DFT results

[r²SCAN+rVV10//rev-vdW-DF2] the reaction C2H2* → CHC* + H* on Ru(0001) (remark: the same calculation in rev-vdW-DF2 missed its lab check): intrinsic activation energy of the surface step, from the adsorbed reactant = 0.65 eV, ETS − E(gas-phase reactant) = -2.85 eV